Task: estimate the r2SCAN result for a neutral La-on-Co antisite in La2CoCuO6 [R-3] (40-atom cell) (remark: doubtful: the cells may be in different spin or electronic states, so their differences needn't come from the stated change).
Answer: average DOS within approximately ±0.4 eV of the Fermi level 0.248 states/eV per atom, DOS spin polarization near EF -17.30 %, total spin magnetic moment of the cell 5.251 μ_B and largest atomic spin magnetic moment 0.827 μ_B

Task: estimate the PBEsol+D3 result for a neutral Xe interstitial in α-Bi2SeO5 [Aem2] (32-atom cell, from the pure elements) (remark: doubtful: it includes the strain energy of another functional's geometry).
Answer: ΔEf 2.9 eV

Task: estimate the PBEsol result for the (100) surface of NaAgN2O4 [Fdd2] (9.6 Å film).
Answer: calculated minimum direct band gap 2.104 eV

Q: What does HSE06 give for a (11-20) slab of HgMnTe2 [R-3m] (3.8 Å thick)?
A: The electron affinity χ is 4.0 eV.